a shorted capacitor of tetragonal (P4mm) PbTiO3 (001) between Rh(001) electrodes, 17 cation planes thick, ending in TiO2, fcc Rh strained to fit the film, abrupt single-domain model, planes counted from the interface that the polarization points away from | r2SCAN+rVV10 (remark: not checked against measurements) | cation–anion polar displacement along the film normal in cation plane 1: 0.25 Å | cation–anion polar displacement along the film normal in cation plane 2: 0.34 Å | cation–anion polar displacement along the film normal in cation plane 3: 0.28 Å | cation–anion polar displacement along the film normal in cation plane 4: 0.35 Å | cation–anion polar displacement along the film normal in cation plane 5: 0.27 Å | cation–anion polar displacement along the film normal in cation plane 6: 0.35 Å
amorphous InGaZnO4 of low density (5.24 g/cm³), O atom (bonded to 2 In and 1 Zn; 2.56 Å from the defect) at an O vacancy holding one H (charge +1; as H on metal; the missing O was bonded to 1 In, 1 Ga and 1 Zn; nearest metals Ga at 1.6 Å, Zn at 2.1 Å, In at 2.5 Å, Zn at 3.0 Å and In at 3.6 Å) | r2SCAN (remark: not checked against measurements; a learned potential made the glass; without the cell's charged background, about 0.2 eV higher per unit of positive charge; with the core hole its sign may differ) | O 1s BE shift (initial state only) vs. mean O BE of the defect-free film: 0.23 eV | initial-state O 1s core-level shift (CLS) from the same atom's binding energy in the pristine structure: 0.21 eV
single Ga adatom on suspended graphene containing a H-passivated divacancy, one H on each of its 4 edge atoms, at the site where it adsorbs | r2SCAN+rVV10 | Bader partial charge of gallium: 0.53 e | Hirshfeld spin moment of Ga: 0.15 μ_B | net spin moment: 1 μ_B | d_min(Ga–C): 2.41 Å
monoclinic HfO₂, interstitial H atom adjacent to an O-site vacancy, charge -1, at a 4-fold site of O, C1 symmetry, local vibrational mode: the 3rd highest of 3 | r2SCAN (remark: may lie within the host's longitudinal optical band) | harm. freq.: 837 1/cm | harmonic vibrational frequency with ¹⁸O substituted for ¹⁶O at an O site 2.22 Å from the defect H atom: 830 1/cm
cuprite Cu₂O, P on the Cu site | r2SCAN with HSE06 band edges (remark: spin-orbit coupling matters here, and is left out; a charge may not be stable; the carriers probably lie mostly on the host's atoms) | double acceptor level (-1/-2) above Ev: 1.74 eV | double acceptor level (-1/-2) below Ec: 0.29 eV
CuCl₂ surface with (001) orientation, reaction Cu* + 2 Cl* + 2 Hacac(g) → Cu vacancy + Cu(acac)2(g) + 2 HCl(g) at a top Cu atom (originally bonded to 4 Cl), simulation cell with a 1.67 nm² cross-section parallel to the surface | rev-vdW-DF2//r2SCAN+rVV10 (remark: r2SCAN+rVV10 missed its lab check on which materials etch; a lower magnetic state may exist; its electronic state is in doubt) | overall reaction energy, normalized per atom removed: 2.69 eV
gaseous WF5(NH2), name: amidopentafluorotungsten | ωB97M-V//ωB97X-D3(BJ) | contribution of tungsten 5d atomic orbitals to the molecular orbital holding the excess electron in the relaxed anion: 69 % | contribution of fluorine 2p atomic orbitals to the molecular orbital holding the excess electron in the relaxed anion: 22 % | portion of the geometry-optimised anion's extra-electron orbital falling outside the shells occupied in the free atoms: 6 % | rms radius of the anion orbital holding the extra electron after geometry relaxation: 1.4 Å
Ge in Fd3̄m, No. 227, recoil event initiated on the germanium sublattice, 4-fold coordinated by Ge, 144 atoms in the cell, 0 K, knock-on direction ≈3° from [100] and 52° from an outward bond vector, Ge atom 1.5 Å ahead and 1.9 Å off that line | r2SCAN molecular dynamics (remark: not checked against measurements) | E_stored (relaxed defects, E_PKA = 17.2 eV): 6.23 eV
a-SiO₂ (F coverage: 4.1 nm⁻²), reaction RuO4 → RuO4 (which only trades O with the surface, and is left with no bond to it), cell footprint 1.45 nm² | optB88-vdW//r2SCAN+rVV10 (remark: not checked against measurements; a product has no bond to the surface, and might desorb; one patch of a glass that a learned potential made; other bonds change too; the slab has a lower form) | energy change of reaction from isolated reactants to adsorbed products: -0.37 eV
Sb atom adsorbed on the surface of a freestanding 1T-HfS₂ monolayer | r2SCAN+rVV10 (remark: a further charge may be stable) | lowest-energy charge state for a mid-gap Fermi level: 1 e
(2×1)-reconstructed Si(100) surface with each dimer atom capped by a single H, band of the Si-H stretch of SiH bonded to three Si (5 modes per cell) at the reacting site before the step Si-H* + MoCl5 → Si-MoCl4* + HCl, cell covering 1.2 square nanometres | PBEsol (remark: not checked against measurements) | integrated IR absorption intensity per cell, polarised along the surface normal: 68 km/mol
OH-terminated a-WO₃ (4.1 OH/nm²) as a model for tungsten native oxide, reaction O-H* + Ru(tmm)(CO)3 → O-Ru(CO)3(tmm·H)* (Ru(tmm)(CO)3 = tricarbonyl(trimethylenemethane)ruthenium), cell footprint 1.46 nm² | rev-vdW-DF2//r2SCAN+rVV10 (remark: not checked against measurements; one patch of a glass that a learned potential made) | energy change of reaction from isolated reactants to adsorbed products: -0.87 eV
V_O in the m-HfO₂(010)/W(110) stack (two W(110) electrodes, O excess of 5.6 nm⁻²), in m-HfO₂, 6.5 Å from the outermost atomic plane of the electrode at interface 1, coordinated by 3 Hf, 9.4×10¹³ cm⁻² | r2SCAN (remark: one site in one model; another charge is nearly as low) | defect charge state with EF aligned to the electrode Fermi level: 1 e | Bader electrons gained by the electrode from the defect: 0.40 | shortest Hf-Hf distance across the vacancy: 3.41 Å
amorphous Al₂O₃ with 7.2 OH per 100 Å² of surface, reaction B2H6 → B2H6* (in which its B-H bond parts), supercell area 1.11 nm², p_gas = 10 Pa | transition-state theory on HSE06-D3(BJ)//r2SCAN+rVV10 (remark: r2SCAN+rVV10 missed its lab check on sticking probabilities; includes a surface proton's move; one patch of a glass that a learned potential made; other bonds change too; the product can fall back, so it assumes a further step that takes 1 s; the slab has a lower form; with estimated vibrations) | log10 of the site-normalized net reaction rate in s⁻¹ at 150 °C, with competing channels neglected: -0.8 | log10 of the site-normalized net reaction rate in s⁻¹ at 250 °C, with competing channels neglected: -3.0 | log10 of the site-normalized net reaction rate in s⁻¹ at 350 °C, with competing channels neglected: -4.5 | log10 of the site-normalized net reaction rate in s⁻¹ at 450 °C, with competing channels neglected: -5.6
cluster of 5 Sb atoms on Ta(110), lowest-energy structure lying parallel to the surface | r2SCAN+rVV10 | min. d(Sb–Sb), intracluster: 3.07 Å | shortest adsorbate–Ta(surface) distance: 2.77 Å | cluster net charge from Bader analysis: -2.52 e | ms of the cluster (Hirshfeld, net): 0.0 μ_B | E_adh (vs. isolated cluster at its as-adsorbed geometry, positive if bound): 18.08 eV
Σ73 (11 5 0)[001] symmetric tilt grain boundary in bcc Mo | PBEsol + Landauer transport (remark: the same calculation in r2SCAN missed its lab check) | resistance-area product: 0.861 fΩ m² | average probability of electron reflection: 51.9 % | ballistic Landauer conductance per unit area: 0.6031 ×10¹⁵ S/m²
Ru in P63/mmc, Li on Ru's site | PBEsol on r2SCAN geometries (remark: not checked against measurements) | solution energy of Li relative to bulk Li: 1.16 eV
gaseous HfF2(NMe2)2, name: bis(dimethylamido)difluorohafnium | ωB97M-V//ωB97X-D3(BJ) | E(cation, optimized) − E(cation, neutral geometry): -0.63 eV
ordered Hf₀.₅Zr₀.₅O₂ in Pc, No. 7, Zr-site vacancy, polar orthorhombic phase, Hf and Zr in alternate (001) planes, charge -3, spin 1/2, about C1 symmetry, nucleus: Hf with 7 O at 2.01 to 2.31 Å, 4.17 Å from the atom with the most spin | r2SCAN on HSE06 geometries (remark: this charge is never the stable one; the isotropic part lacks core polarization) | isotropic component of the ¹⁷⁷Hf hyperfine tensor: 18.3 MHz | ¹⁷⁷Hf anisotropic hyperfine parameter b (A∥ = a + 2b): 3.43 MHz
gas-phase abstraction Ir(MeCp)(cod) + H → Ir(cyclo[CH2CH2CHCHCH2CHCHCH])(MeCp) + H2, cod: 1,5-cyclooctadiene | r2SCAN-D4//ωB97X-D3(BJ) (remark: the same calculation in ωB97M-V missed its lab check on activation energies) | enthalpy of activation at 298 K (doublet pathway, from separated reactants): -17.0 kJ mol⁻¹
P in place of one Si atom in the top plane of the Si-terminated NbSi2(10-12) surface | rev-vdW-DF2 (remark: this method missed its lab check on pure metals) | ΔE_sub (P from PH₃(g) − 3/2 H₂(g), Si to Si(s)): -1.21 eV | segregation energy E_seg with respect to the same type of site at a depth of 4.1 Å (negative if this site is favoured): -0.65 eV
bare InN(101̄0) surface, reaction Zn (adatom) + In (top layer) → Zn (top layer) + In (adatom) (an adatom's exchange into the top layer), cell cross-section 1.61 nm² parallel to the surface | transition-state theory on rev-vdW-DF2//r2SCAN+rVV10 (remark: not checked against measurements) | log10 of the rate coefficient for crossing the barrier, in s⁻¹, at 400 °C: 6.2 | log10 of the rate coefficient for crossing the barrier, in s⁻¹, at 550 °C: 7.4 | log10 of the rate coefficient for crossing the barrier, in s⁻¹, at 700 °C: 8.3
W₅Si₃ (tungsten silicide) in I4/mcm, No. 140, randomly distributed Si vacancies, c = 6.2/100 per lattice site, or 17% relative to Si sites only | r2SCAN on PBEsol geometries | electronic density of states at the Fermi energy, N(EF): 0.51 states/(eV atom)
monoclinic (P21/c) ZrO2 with Ti on 6.25% of the cation sites, clamped to the polar phase's (001) plane at +3% biaxial strain, in its own lowest orientation, one quasi-random Zr30Ti2O64 cell | HSE06 on r2SCAN+rVV10 geometries (remark: not checked against measurements) | calculated band gap Eg (counting any defect levels): 4.72 eV
clean (110) facet of W, reaction Hf(NMe2)4 → C8H23HfN4* + H* (by C-H scission; Hf(NMe2)4 = tetrakis(dimethylamido)hafnium) at a full inhibitor layer of CF3COOH (bound by CF3COOH → C2OF3* + O* + ½ H2; 3.4 per nm²), supercell area 1.48 nm², p_gas = 10 Pa | transition-state theory on r2SCAN+rVV10 (remark: not checked against measurements; from a constrained structure, not a true saddle; the adsorbed precursor is ionized, so this holds only at about one per cell; with estimated vibrations) | log10 of the forward prefactor in s⁻¹ at 250 °C, with the adsorbed state as the initial state: 8.5 | log10(k/s⁻¹) from the adsorbed state at 250 °C: 13.0
the product complex of the gas-phase protolysis Rh(CH2CHCH2)3 + (CH3)3CNH2 → Rh((CH3)3CNH)(CH2CHCH2)2 + CH3CHCH2, singlet | ωB97X-D3(BJ) | Rh-C internuclear distance for the bond broken in going from reactants to products: 2.26 Å | rhodium-carbon bond order from Mayer analysis for the bond that the reaction breaks: 0.97 | H-N internuclear distance for the bond broken in going from reactants to products: 4.69 Å | hydrogen-nitrogen bond order from Mayer analysis for the bond that the reaction breaks: 0.00 | Rh-N internuclear distance for the bond formed in going from reactants to products: 2.09 Å | Rh–N Mayer BO (bond made in the reaction): 0.65
an isolated pair of neutral Kr and Xe atoms, lowest electronic state found, positive if the Xe end is positive | scalar-relativistic r2SCAN | dipole moment at a separation of 1.3 Å: 0.33 D | dipole moment at a separation of 1.4 Å: 1.03 D | dipole moment at a separation of 1.5 Å: 0.83 D | dipole moment at a separation of 1.6 Å: 0.48 D | dipole moment at a separation of 1.8 Å: -1.05 D | dipole moment at a separation of 2 Å: -1.44 D
Rh in Fm3̄m, No. 225, interstitial H atom, energetically preferred site, H with 6 neighboring Rh | r2SCAN | d_min(H-Rh): 1.94 Å | H offset from the nearest ideal Rh position: 1.90 Å
amorphous InZnO_x (In/Zn = 5/1), In atom (bonded to 6 O at 2.07 to 2.58 Å), defect-free, melt-quenched sample 2 | r2SCAN (remark: such values missed their lab check, which had only other elements; a learned potential made the glass) | ¹¹⁵In quadrupolar coupling constant C_Q: 290 MHz | asymmetry parameter of the nuclear quadrupole interaction: 0.61
gas-phase dissociative electron attachment e⁻ + iPrNH2 → NHiPr + H⁻, parent molecule: isopropylamine | B2GP-PLYP-D3(BJ)//ωB97X-D3(BJ) (remark: not checked against measurements) | 0 K thermochemical limit for the reaction: 3.65 eV
bimolecular oxidative-addition reaction between Rh(CH₂CHCH₂)(CO)₂(g) and SiH₂Cl₂(g) producing RhH(CH₂CHCH₂)(SiHCl₂)(CO)₂(g) | transition-state theory with Eckart tunneling on r2SCAN-D4//ωB97X-D3(BJ) (remark: the same calculation in ωB97M-V missed its lab check on rates; part of the path wasn't followed, so the barrier may be higher; a lower saddle may exist; overstated, as the saddle lies below the reactants; may be far slower at low pressure) | base-10 logarithm of the limiting high-pressure rate constant k∞ in cm³ molecule⁻¹ s⁻¹ at 100 °C: -15.6 | base-10 logarithm of the limiting high-pressure rate constant k∞ in cm³ molecule⁻¹ s⁻¹ at 200 °C: -15.6 | base-10 logarithm of the limiting high-pressure rate constant k∞ in cm³ molecule⁻¹ s⁻¹ at 300 °C: -15.6 | base-10 logarithm of the limiting high-pressure rate constant k∞ in cm³ molecule⁻¹ s⁻¹ at 400 °C: -15.6
CH₃C(N)NC(CH₂)CH₂O* → CH₃C(N)NC(CH₂)CHO* + H* on Cu(111) | harmonic transition-state theory on r2SCAN+rVV10//rev-vdW-DF2 (remark: the same calculation in rev-vdW-DF2 missed its lab check on barriers) | log10 kf(200 °C) in s⁻¹: 5.3 | log10 kf(300 °C) in s⁻¹: 6.7 | log10 kf(400 °C) in s⁻¹: 7.7 | log10 of the site-normalized backward rate constant in s⁻¹ at unit coverages, 300 °C: 8.2